DFT results

1. CaIr2P2 (0001) surface [P3_221], outermost layer half a plane of CaIr, subsurface P, from the bulk band edges: HSE06 hybrid DFT ionization potential 4.6 eV
2. tetragonal Sr2MgMoO6 (001) surface, outermost layer MgMoO4, subsurface Sr2O2, from the bulk band edges: r2SCAN meta-GGA ionization potential 6.4 eV
3. columbite MgNb2O6 (010) surface, outermost layer 6 O, subsurface Mg, from the bulk band edges: r2SCAN meta-GGA ionization potential 7.8 eV
4. Sr2CdWO6 [P21/c], (010) surface, ending in O over O, from the bulk band edges: HSE06 hybrid DFT ionization potential 7.2 eV